Computed values

the reaction CH3CH* → CH3C* + H* on Ir(211)
functional: harmonic transition-state theory on RPBE//rev-vdW-DF2
log10 of the forward rate coefficient in s⁻¹ at 200 °C: 10.3
log10 of the forward rate coefficient in s⁻¹ at 300 °C: 10.8
log10 of the forward rate coefficient in s⁻¹ at 400 °C: 11.2
log10 of the reverse rate coefficient in s⁻¹ per surface site at 300 °C, for unit coverages of the reacting species: 6.4

Al/Ir-terminated IrAl(110): Al(Me-amd)Cl2* -> AlCl2* + Me-amd*, Me-amd: N,N'-dimethylacetamidinate
functional: harmonic transition-state theory on RPBE//rev-vdW-DF2
log10 of the forward rate coefficient in s⁻¹ at 200 °C: 13.0
log10 of the forward rate coefficient in s⁻¹ at 300 °C: 13.0
log10 of the forward rate coefficient in s⁻¹ at 400 °C: 13.1
log10 of the reactive sticking coefficient at 300 °C: -6.8

Si3H8* + Cl* reaction yielding SiH3SiH2SiH2* + HCl* on the Si-terminated (021) face of TiSi2 in the C49 structure (axis convention a < c < b)
functional: harmonic transition-state theory on RPBE//rev-vdW-DF2
remark: an adsorbate has partly split
common logarithm of the rate constant of the forward reaction in s⁻¹ per site, at 200 °C and unit coverages: -2.8
common logarithm of the rate constant of the forward reaction in s⁻¹ per site, at 300 °C and unit coverages: 0.3
common logarithm of the rate constant of the forward reaction in s⁻¹ per site, at 400 °C and unit coverages: 2.4

splitting of surface-bound SiO into adsorbed oxygen and silicon atoms on Al/Co-terminated CoAl(110)
functional: harmonic transition-state theory on RPBE//rev-vdW-DF2
log10 of the forward rate coefficient in s⁻¹ at 200 °C: 8.4
log10 of the forward rate coefficient in s⁻¹ at 300 °C: 9.1
log10 of the forward rate coefficient in s⁻¹ at 400 °C: 9.7
log10 of the reverse rate coefficient in s⁻¹ per surface site at 300 °C, for unit coverages of the reacting species: 9.2
log10 of the reactive sticking coefficient at 300 °C: 0.0

H transfer from adsorbed CpH to the Co/Si-terminated CoSi(100) surface to form adsorbed Cp
functional: harmonic transition-state theory on r²SCAN+rVV10//rev-vdW-DF2
remark: the same calculation in rev-vdW-DF2 missed its lab check on barriers; the slab's lower magnetic state isn't used
log10 of the forward rate coefficient in s⁻¹ at 200 °C: 8.2
log10 of the forward rate coefficient in s⁻¹ at 300 °C: 9.2
log10 of the forward rate coefficient in s⁻¹ at 400 °C: 9.9
log10 of the reverse rate coefficient in s⁻¹ per surface site at 300 °C, for unit coverages of the reacting species: 8.5
log10 of the reactive sticking coefficient at 300 °C: 0.0

the reaction NbH2Cp2* → NbHCp2* + H* on Si-terminated NbSi2(10-12)
functional: harmonic transition-state theory on RPBE//rev-vdW-DF2
log10 of the forward rate coefficient in s⁻¹ at 200 °C: 9.0
log10 of the forward rate coefficient in s⁻¹ at 300 °C: 9.8
log10 of the forward rate coefficient in s⁻¹ at 400 °C: 10.3
log10 of the reverse rate coefficient in s⁻¹ per surface site at 300 °C, for unit coverages of the reacting species: 9.9

splitting off of C from adsorbed COH, leaving adsorbed OH, on Si-terminated tetragonal WSi2(112)
functional: harmonic transition-state theory on r²SCAN+rVV10//rev-vdW-DF2
remark: the same calculation in rev-vdW-DF2 missed its lab check on barriers; the surface itself rearranges
log10 of the forward rate coefficient in s⁻¹ at 200 °C: 1.5
log10 of the forward rate coefficient in s⁻¹ at 300 °C: 3.5
log10 of the forward rate coefficient in s⁻¹ at 400 °C: 4.8
log10 of the reverse rate coefficient in s⁻¹ per surface site at 300 °C, for unit coverages of the reacting species: -7.6

the reaction Rh(CH2CHCHCH2)(Cp)* → Rh(CH2CHCHCH2)* + (Cp)* on Rh(211)
functional: harmonic transition-state theory on optB88-vdW//rev-vdW-DF2
remark: the same calculation in rev-vdW-DF2 missed its lab check on barriers; no saddle, and the path may rise further
log10 of the forward rate coefficient in s⁻¹ at 200 °C: 11.7
log10 of the forward rate coefficient in s⁻¹ at 300 °C: 11.9
log10 of the forward rate coefficient in s⁻¹ at 400 °C: 12.1
log10 of the reverse rate coefficient in s⁻¹ per surface site at 300 °C, for unit coverages of the reacting species: 1.9
log10 of the reactive sticking coefficient at 300 °C: 0.0

surface reaction HN(CH3)2_ads → N(CH3)2_ads + H_ads on single-crystal Cu(111)
functional: harmonic transition-state theory on rev-vdW-DF2
remark: this method missed its lab check on barriers
log10 of the forward rate coefficient in s⁻¹ at 200 °C: -0.9
log10 of the forward rate coefficient in s⁻¹ at 300 °C: 1.6
log10 of the forward rate coefficient in s⁻¹ at 400 °C: 3.4
log10 of the reverse rate coefficient in s⁻¹ per surface site at 300 °C, for unit coverages of the reacting species: 7.0
log10 of the reactive sticking coefficient at 300 °C: -8.1

reaction Ti(N(CH3)2)4* + H* → Ti(N(CH3)2)3* + HN(CH3)2* on Al-terminated γ-TiAl(110)
functional: harmonic transition-state theory on RPBE//rev-vdW-DF2
remark: a lower path, on which other bonds change too, may exist
common logarithm of the rate constant of the forward reaction in s⁻¹ per site, at 200 °C and unit coverages: -3.2
common logarithm of the rate constant of the forward reaction in s⁻¹ per site, at 300 °C and unit coverages: -0.3
common logarithm of the rate constant of the forward reaction in s⁻¹ per site, at 400 °C and unit coverages: 1.8
log10 of the reverse rate coefficient in s⁻¹ per surface site at 300 °C, for unit coverages of the reacting species: -8.8

CH2N(a) → HCN(a) + H(a) on the Si-terminated (110) face of Mo3Si
functional: harmonic transition-state theory on rev-vdW-DF2
remark: this method missed its lab check on barriers
log10 of the forward rate coefficient in s⁻¹ at 200 °C: 2.4
log10 of the forward rate coefficient in s⁻¹ at 300 °C: 4.3
log10 of the forward rate coefficient in s⁻¹ at 400 °C: 5.6
log10 of the reverse rate coefficient in s⁻¹ per surface site at 300 °C, for unit coverages of the reacting species: 8.8

surface reaction MoO2F_ads → MoO2_ads + F_ads on single-crystal Mo(321)
functional: harmonic transition-state theory on rev-vdW-DF2
remark: this method missed its lab check on barriers
log10 of the forward rate coefficient in s⁻¹ at 200 °C: 10.2
log10 of the forward rate coefficient in s⁻¹ at 300 °C: 10.6
log10 of the forward rate coefficient in s⁻¹ at 400 °C: 10.9
log10 of the reverse rate coefficient in s⁻¹ per surface site at 300 °C, for unit coverages of the reacting species: 2.1

splitting of surface-bound SiF3N(CH3)2 into surface-bound SiF2N(CH3)2 and one fluorine adatom on the molybdenum/silicon-terminated (110) face of tetragonal MoSi2
functional: harmonic transition-state theory on rev-vdW-DF2
remark: this method missed its lab check on barriers; DFT didn't follow the whole path
log10 of the forward rate coefficient in s⁻¹ at 200 °C: 8.0
log10 of the forward rate coefficient in s⁻¹ at 300 °C: 8.7
log10 of the forward rate coefficient in s⁻¹ at 400 °C: 9.2
log10 of the reverse rate coefficient in s⁻¹ per surface site at 300 °C, for unit coverages of the reacting species: 3.7
log10 of the reactive sticking coefficient at 300 °C: -3.7

Me-amd transfer from adsorbed Al(CH3CH(CH2)CH3)2(Me-amd) to the Al/Ni-terminated NiAl(110) surface (leaving adsorbed Al(CH3CH(CH2)CH3)2), Me-amd: N,N'-dimethylacetamidinate
functional: harmonic transition-state theory on rev-vdW-DF2
remark: this method missed its lab check on barriers
log10 of the forward rate coefficient in s⁻¹ at 200 °C: 11.0
log10 of the forward rate coefficient in s⁻¹ at 300 °C: 11.3
log10 of the forward rate coefficient in s⁻¹ at 400 °C: 11.6
log10 of the reverse rate coefficient in s⁻¹ per surface site at 300 °C, for unit coverages of the reacting species: 8.4
log10 of the reactive sticking coefficient at 300 °C: 0.0

fragmentation of surface-bound SiH2N(C(CH3)(NCH(CH3)2))(CH(CH3)2) into the adsorbates N,N'-diisopropylacetamidinate and SiH2 on the nickel/silicon-terminated (111) face of NiSi, iPr-amd: N,N'-diisopropylacetamidinate
functional: harmonic transition-state theory on r²SCAN+rVV10//rev-vdW-DF2
remark: the same calculation in rev-vdW-DF2 missed its lab check on barriers
log10 of the forward rate coefficient in s⁻¹ at 200 °C: 5.1
log10 of the forward rate coefficient in s⁻¹ at 300 °C: 6.3
log10 of the forward rate coefficient in s⁻¹ at 400 °C: 7.2
log10 of the reverse rate coefficient in s⁻¹ per surface site at 300 °C, for unit coverages of the reacting species: 1.8

AlHBr(a) → AlBr(a) + H(a) on the Al-terminated (110) face of Al3Ta
functional: harmonic transition-state theory on rev-vdW-DF2
remark: this method missed its lab check on barriers
log10 of the forward rate coefficient in s⁻¹ at 200 °C: 7.0
log10 of the forward rate coefficient in s⁻¹ at 300 °C: 8.1
log10 of the forward rate coefficient in s⁻¹ at 400 °C: 8.9

the reaction CH3C(C)CH3* → CH3C(C)CH2* + H* on Mo/N-terminated β-Mo2N(001)
functional: harmonic transition-state theory on rev-vdW-DF2
remark: this method missed its lab check on barriers
log10 of the forward rate coefficient in s⁻¹ at 200 °C: 6.3
log10 of the forward rate coefficient in s⁻¹ at 300 °C: 7.4
log10 of the forward rate coefficient in s⁻¹ at 400 °C: 8.2
log10 of the reverse rate coefficient in s⁻¹ per surface site at 300 °C, for unit coverages of the reacting species: 5.4

RuOF4(a) + AlH3(a) → AlH3F(a) + RuOF3(a) on a Ru(0001) surface
functional: harmonic transition-state theory on r²SCAN+rVV10//rev-vdW-DF2
remark: the same calculation in rev-vdW-DF2 missed its lab check on barriers
common logarithm of the rate constant of the forward reaction in s⁻¹ per site, at 200 °C and unit coverages: 10.9
common logarithm of the rate constant of the forward reaction in s⁻¹ per site, at 300 °C and unit coverages: 11.1
common logarithm of the rate constant of the forward reaction in s⁻¹ per site, at 400 °C and unit coverages: 11.2
log10 of the reverse rate coefficient in s⁻¹ per surface site at 300 °C, for unit coverages of the reacting species: -10.5

dissociation step *B2 → 2 *B on the (110) facet of RhAl terminated by both Al and Rh
functional: harmonic transition-state theory on rev-vdW-DF2
remark: this method missed its lab check on barriers; the barrier may be too low, as DFT didn't follow the whole path
log10 of the forward rate coefficient in s⁻¹ at 200 °C: 4.9
log10 of the forward rate coefficient in s⁻¹ at 300 °C: 6.3
log10 of the forward rate coefficient in s⁻¹ at 400 °C: 7.4
log10 of the reverse rate coefficient in s⁻¹ per surface site at 300 °C, for unit coverages of the reacting species: 1.5

surface reaction HN(CH3)2_ads → CH3NHCH2_ads + H_ads on single-crystal W(110)
functional: harmonic transition-state theory on RPBE//rev-vdW-DF2
log10 of the forward rate coefficient in s⁻¹ at 200 °C: 5.9
log10 of the forward rate coefficient in s⁻¹ at 300 °C: 7.0
log10 of the forward rate coefficient in s⁻¹ at 400 °C: 7.8
log10 of the reverse rate coefficient in s⁻¹ per surface site at 300 °C, for unit coverages of the reacting species: 1.7
log10 of the reactive sticking coefficient at 300 °C: -5.7

reaction Ru(Cp)* → Ru* + (Cp)* on Ru/Si-terminated CsCl-type RuSi(110)
functional: harmonic transition-state theory on optB88-vdW//rev-vdW-DF2
remark: the same calculation in rev-vdW-DF2 missed its lab check on barriers
log10 of the forward rate coefficient in s⁻¹ at 200 °C: -6.7
log10 of the forward rate coefficient in s⁻¹ at 300 °C: -3.3
log10 of the forward rate coefficient in s⁻¹ at 400 °C: -1.0
log10 of the reverse rate coefficient in s⁻¹ per surface site at 300 °C, for unit coverages of the reacting species: 11.9

Ti(NH)Cl* dissociation into TiCl* and NH* on the N/Ti-terminated TiN(100) surface
functional: harmonic transition-state theory on r²SCAN+rVV10//rev-vdW-DF2
remark: the same calculation in rev-vdW-DF2 missed its lab check on barriers; the saddle has no imaginary mode on a rigid slab
log10 of the forward rate coefficient in s⁻¹ at 200 °C: -15.4
log10 of the forward rate coefficient in s⁻¹ at 300 °C: -10.5
log10 of the forward rate coefficient in s⁻¹ at 400 °C: -7.1
log10 of the reverse rate coefficient in s⁻¹ per surface site at 300 °C, for unit coverages of the reacting species: 9.7

the reaction SiH2Cl2* → SiH2Cl* + Cl* on Si-terminated IrSi(011) (axes b < a < c)
functional: harmonic transition-state theory on rev-vdW-DF2
remark: this method missed its lab check on barriers; no saddle was found on the path; further bonds break past the saddle
log10 of the forward rate coefficient in s⁻¹ at 200 °C: 13.0
log10 of the forward rate coefficient in s⁻¹ at 300 °C: 13.1
log10 of the forward rate coefficient in s⁻¹ at 400 °C: 13.1
log10 of the reverse rate coefficient in s⁻¹ per surface site at 300 °C, for unit coverages of the reacting species: -1.5
log10 of the reactive sticking coefficient at 300 °C: -0.1

breakdown of CH2CNCH2 already adsorbed on Al-terminated θ-CuAl2(001) into co-products CH2N* and CH2C*
functional: harmonic transition-state theory on optB88-vdW//rev-vdW-DF2
remark: the same calculation in rev-vdW-DF2 missed its lab check on barriers; the surface itself rearranges; the barrier may be too low, as DFT didn't follow the whole path
log10 of the forward rate coefficient in s⁻¹ at 200 °C: 1.7
log10 of the forward rate coefficient in s⁻¹ at 300 °C: 4.0
log10 of the forward rate coefficient in s⁻¹ at 400 °C: 5.6